First-principles data

compound, symmetry, system, experiment, functional, remark, calculated bandgap [eV]
ordered PtGe0.5Si0.5, "Pmc21, orthorhombic", in the unit cell of Ni2GeSi, -, MS2, -, 0.00
α2-Ti3Ga, -, uniaxially strained by -1.5% along [11-20], -, HSEsol, -, 0.00
Ca3SnO, "Pm-3m, cubic", in the unit cell of Sr3SnO, -, optB86b-vdW, doubtful: the gap is so narrow that the bands may be crossed or inverted, 0.12
HCdOCl, "P63mc, hexagonal", uniaxially strained by +2.4% along [11-20], -, GW (G₀W₀@PBE), -, 4.18
h-boron nitride, "P63/mmc, hexagonal", -, "band gap = 6.0 eV (hexagonal, direct)", hybrid DFT (HSE06), -, 4.79
CSi5, "I-4m2, tetragonal", -, -, GFN1-xTB (tight binding), -, 0.00
ordered InSe0.75S0.25, "P3m1, trigonal", ε_biax = -1% in the (0001) plane, -, PBE0@PBE, -, 1.94
Zr2CoCu, Pm, "+1.5% uniaxial strain along [001], other dimensions held", -, DFT (LDA), -, 0.00